monoclinic NaHgSe (#12) (+1% uniaxial strain along [001]) was studied in PBEsol (remark: doubtful), where its conduction-band effective mass equals 0.21 m0.
Within r²SCAN+D3(BJ)-ATM, Cu2ScInO4 (R-3m) is found to have a conduction-band effective mass of 0.64 m0.
trigonal NaAlSe₂ (#164) was studied in PBEsol, where its conduction-band effective mass equals 0.39 m0.
hexagonal PtSSe (#186) was studied in LDA, where its conduction-band effective mass equals 0.23 m0.
orthorhombic Cs₂Rb₂NiPdSe₄ (#25) was studied in HSE06, where its conduction-band effective mass equals 0.68 m0.
hexagonal K₄Na₂SbBi (#187) was studied in HSE06, where its conduction-band effective mass equals 0.11 m0.
LaTaO4 (I41/amd) was studied in PBEsol, where its conduction-band effective mass equals 0.68 m0.
Within MN12-SX, trigonal ordered PbI₁.₅Br₀.₅ (#164) (on the lattice of Ba2I3Br) is found to have a conduction-band effective mass of 0.59 m0.
Within r²SCAN+rVV10, Pb2CaB6O12 (R-3) (-0.75% biaxial strain in the (0001) plane) is found to have a conduction-band effective mass of 2.32 m0.
tetragonal Sr₂OPo (#129) was studied in BEEF-vdW, where its conduction-band effective mass equals 0.24 m0.
Within LDA, monoclinic C₁₆H₆S₆ (#15) is found to have a conduction-band effective mass of 2.84 m0.
ZnSiO₃ ilmenite (+3.6% uniaxial strain along [0001]) was studied in HSE06, where its conduction-band effective mass equals 0.36 m0.
Within PBEsol, triclinic InTaO₄ (#1) is found to have a conduction-band effective mass of 1.37 m0.
monoclinic AuBr₃ (#14) (on the lattice of AuCl3) was studied in HSE06+D3(BJ), where its conduction-band effective mass equals 0.71 m0.
trigonal ordered Ga₀.₆₂₅Al₀.₃₇₅Te₀.₃₇₅Se₀.₆₂₅ (#156) was studied in rev-vdW-DF2, where its conduction-band effective mass equals 0.12 m0.
Within HSE06, rhombohedral ordered Hg₀.₂Mg₀.₈Se₀.₄Te₀.₆ (#160) (-0.8% uniaxial strain along [11-20]) is found to have a conduction-band effective mass of 0.16 m0.